r²SCAN predicts that Al1 Co2 Zr2 (Immm) has a total magnetic moment per atom of 0.0 μB per atom.
r²SCAN gives Ga1 Hf1 La1 (P4/nmm) a total magnetic moment per atom of 0.0 μB per atom.
r2SCAN+rVV10 predicts that C28H26CuN4O10 (P-1) has a total magnetic moment per atom of 0.0 μB per atom.
r²SCAN predicts that Rb2PdF5 (P4/mmm) has a total magnetic moment per atom of 0.0 μB per atom.
r2SCAN+U predicts that Li2VBr2Cl2 (Cmmm) has a total magnetic moment per atom of 0.0 μB per atom.
r²SCAN predicts that Cd1 Cr1 O8 Pa2 (I-4) has a total magnetic moment per atom of 0.2 μB per atom.
r2SCAN+rVV10 predicts that Cl8 K1 Os1 Tl2 (P2/m) has a total magnetic moment per atom of 0.0 μB per atom.
r²SCAN predicts that B6 Co21 Mn1 Mo1 (F-43m) has a total magnetic moment per atom of 1.0 μB per atom.